{"formula": "FeRuBi2O6", "sg": "Pmm2", "xc": "PBE+U", "remark": "doubtful", "magnetic moment [μB/atom]": 0.3}
{"formula": "MnFeNi6", "sg": "P4/mmm", "case": "+2% uniaxial strain along [001]", "xc": "PBE", "magnetic moment [μB/atom]": 1.2}